An ordered monolayer of the thiol C6H5F9S (R-SH → RS* + H*, R = 1H,1H,2H,2H-perfluorohexyl, H* on a surface anion) on pristine (0001) face of the α polymorph of Al2O3 (coverage 3.41 molecules nm⁻², 2 per surface cell) was studied in rev-vdW-DF2 (remark: this kind of calculation missed its lab check; such tilts were far too large), where its mean tilt of the tails from the surface normal equals 47.5 degrees.

Within rev-vdW-DF2, an ordered monolayer of the carboxylic acid C13H26O2 (R-COOH → RCOO* + H*, R = dodecyl, H* on a surface anion) on bare (101)-oriented anatase TiO2 substrate (coverage 5.17 molecules nm⁻², 2 per surface cell) (remark: this kind of calculation missed its lab check; such tilts were far too large) is found to have a mean tilt of the tails from the surface normal of 21.5 degrees.

Within rev-vdW-DF2, an ordered monolayer of the amine C8H19N (R-NH2 → RNH2*, R = octyl) on bare (0001)-oriented cobalt surface (coverage 5.44 molecules nm⁻², 2 per surface cell) (remark: this kind of calculation missed its lab check; such tilts were far too large) is found to have a mean tilt of the tails from the surface normal of 19 degrees.

Within rev-vdW-DF2, an ordered monolayer of the alkene C13H26 (Si-H* + R-CH=CH2 → Si-CH2CH2R*, R = undecyl) on Si(111) with every atop Si site capped by one H atom (coverage 3.91 molecules nm⁻², 2 per surface cell) (remark: this kind of calculation missed its lab check; such tilts were far too large) is found to have a mean tilt of the tails from the surface normal of 50 degrees.

Within rev-vdW-DF2, an ordered monolayer of the amine C6H7N (R-NH2 → RNH2*, R = phenyl) on bare (111)-oriented copper surface (coverage 4.55 molecules nm⁻², 2 per surface cell) (remark: this kind of calculation missed its lab check; such tilts were far too large; not every molecule is bonded to the surface) is found to have a mean tilt of the tails from the surface normal of 42 degrees.

Within rev-vdW-DF2, an ordered monolayer of the phosphonic acid C6H7O3P (R-PO(OH)2 → RPO3H* + H*, R = phenyl, H* on a surface anion) on clean monoclinic HfO2(001) (coverage 2.53 molecules nm⁻², 2 per surface cell) (remark: this kind of calculation missed its lab check; such tilts were far too large; protons moved, so the layer isn't quite the equation's product; includes a rearrangement of the surface) is found to have a mean tilt of the tails from the surface normal of 23 degrees.

Within rev-vdW-DF2, an ordered monolayer of the phosphonic acid C4H11O3P (R-PO(OH)2 → RPO3* + H2, R = butyl) on bare W(110) (4.04 molecules per nm², 2 per cell) (remark: this kind of calculation missed its lab check; such tilts were far too large) is found to have a mean tilt of the tails from the surface normal of 39.5 degrees.

Within rev-vdW-DF2, an ordered monolayer of the alkyne C14H26 (R-C≡CH → RCC* + ½ H2, R = dodecyl) on bare (110)-oriented molybdenum surface (coverage 4.09 molecules nm⁻², 2 per surface cell) (remark: this kind of calculation missed its lab check; such tilts were far too large) is found to have a mean tilt of the tails from the surface normal of 42.5 degrees.

An ordered monolayer of the silanetriol C11H26O4Si (O-H* + R-Si(OH)3 → O-Si(OH)2R* + H2O, R = 11-hydroxyundecyl) on hydroxylated α-cristobalite SiO2(101) with 4.9 OH/nm² as single silanols (coverage 4.9 molecules nm⁻², 2 per surface cell) was studied in rev-vdW-DF2 (remark: this kind of calculation missed its lab check; such tilts were far too large; the silanes aren't cross-linked), where its mean tilt of the tails from the surface normal equals 20 degrees.

An ordered monolayer of the thiol C11H24OS (R-SH → RS* + ½ H2, R = 11-hydroxyundecyl) on bare (0001)-oriented ruthenium surface (coverage 4.54 molecules nm⁻², 2 per surface cell) was studied in rev-vdW-DF2 (remark: this kind of calculation missed its lab check; such tilts were far too large), where its mean tilt of the tails from the surface normal equals 38.5 degrees.